DFT results

Task: estimate the DFT (r2SCAN) result for MAB phase Mn2AlB2.
Answer: electric field gradient Vzz at Mn -2.38 ×10²¹ V/m², EFG asymmetry parameter η at the Mn site 0.99, absolute value of the nuclear quadrupole coupling constant of manganese 19.0 MHz, highest nuclear quadrupole resonance frequency of manganese 5.03 MHz, electric field gradient Vzz at Al -0.96 ×10²¹ V/m² and EFG asymmetry parameter η at the Al site 0.54

Q: What does r2SCAN+rVV10 give for Sr3Au4Bi2 (C2/m, monoclinic)?
A: The electric field gradient Vzz at Bi is -51.5 ×10²¹ V/m², the EFG asymmetry parameter η at the Bi site is 0.22, the absolute value of the nuclear quadrupole coupling constant of bismuth is 526 MHz and the highest nuclear quadrupole resonance frequency of bismuth is 87.3 MHz.

Task: estimate the DFT (r2SCAN) result for BaCu2SiS4 (I222, orthorhombic).
Answer: electric field gradient Vzz at Ba 6.30 ×10²¹ V/m², EFG asymmetry parameter η at the Ba site 0.42, absolute value of the nuclear quadrupole coupling constant of barium 35.9 MHz, highest nuclear quadrupole resonance frequency of barium 18.5 MHz, electric field gradient Vzz at Cu -9.71 ×10²¹ V/m² and EFG asymmetry parameter η at the Cu site 0.08

Q: What does r2SCAN+rVV10 give for C19H16ClNO (P-1, triclinic)?
A: The electric field gradient Vzz at O is 16.9 ×10²¹ V/m², the EFG asymmetry parameter η at the O site is 0.58, the absolute value of the nuclear quadrupole coupling constant of oxygen is 10.5 MHz, the highest nuclear quadrupole resonance frequency of oxygen is 2.97 MHz, the electric field gradient Vzz at N is -8.87 ×10²¹ V/m² and the EFG asymmetry parameter η at the N site is 0.11.

Task: estimate the r2SCAN+rVV10 result for Fr2MnSe2 (Ibam, orthorhombic).
Answer: electric field gradient Vzz at Fr -9.63 ×10²¹ V/m², EFG asymmetry parameter η at the Fr site 0.14, electric field gradient Vzz at Mn -1.84 ×10²¹ V/m², EFG asymmetry parameter η at the Mn site 0.26, absolute value of the nuclear quadrupole coupling constant of manganese 14.7 MHz and highest nuclear quadrupole resonance frequency of manganese 4.34 MHz

Task: estimate the DFT (r2SCAN) result for Nb3Rh2Au (P4/mmm, tetragonal).
Answer: electric field gradient Vzz at Rh 1.92 ×10²¹ V/m² and EFG asymmetry parameter η at the Rh site 0.00

Task: estimate the DFT (r2SCAN) result for WNi9In2 (P4/mmm, tetragonal).
Answer: electric field gradient Vzz at W 3.89 ×10²¹ V/m², EFG asymmetry parameter η at the W site 0.00, electric field gradient Vzz at In 1.07 ×10²¹ V/m², EFG asymmetry parameter η at the In site 0.00, absolute value of the nuclear quadrupole coupling constant of indium 19.9 MHz and highest nuclear quadrupole resonance frequency of indium 3.32 MHz

Q: What does DFT (r2SCAN) give for NbW4 (C2/m)?
A: The electric field gradient Vzz at Nb is 3.25 ×10²¹ V/m², the EFG asymmetry parameter η at the Nb site is 0.22, the absolute value of the nuclear quadrupole coupling constant of niobium is 25.1 MHz and the highest nuclear quadrupole resonance frequency of niobium is 4.17 MHz.

Task: estimate the r2SCAN+U result for SrVO3 (P2_1/m, monoclinic).
Answer: electric field gradient Vzz at Sr 5.29 ×10²¹ V/m², EFG asymmetry parameter η at the Sr site 0.69, absolute value of the nuclear quadrupole coupling constant of strontium 39.0 MHz, highest nuclear quadrupole resonance frequency of strontium 6.25 MHz, electric field gradient Vzz at V -2.54 ×10²¹ V/m² and EFG asymmetry parameter η at the V site 0.70

Q: What does DFT (r2SCAN) give for Hf4Co2In4Sn (P2/m, monoclinic)?
A: The electric field gradient Vzz at Co is 6.26 ×10²¹ V/m², the EFG asymmetry parameter η at the Co site is 0.90, the absolute value of the nuclear quadrupole coupling constant of cobalt is 63.5 MHz, the highest nuclear quadrupole resonance frequency of cobalt is 12.4 MHz, the electric field gradient Vzz at Sn is -18.7 ×10²¹ V/m² and the EFG asymmetry parameter η at the Sn site is 0.69.

Q: What does r2SCAN+rVV10 give for Np2I8Br (P1)?
A: The electric field gradient Vzz at Br is 21.6 ×10²¹ V/m², the EFG asymmetry parameter η at the Br site is 0.23, the absolute value of the nuclear quadrupole coupling constant of bromine is 161 MHz and the highest nuclear quadrupole resonance frequency of bromine is 81.2 MHz.

Q: What does DFT (r2SCAN) give for SmAuSn (P6_3mc, hexagonal)?
A: The electric field gradient Vzz at Sn is 9.40 ×10²¹ V/m² and the EFG asymmetry parameter η at the Sn site is 0.00.